compound; symmetry; system; theory; VBM depth below vacuum [eV]
monoclinic Hf4Se3S5; No. 8; 2D sheet, 3L; PBE+D3(BJ); 5.87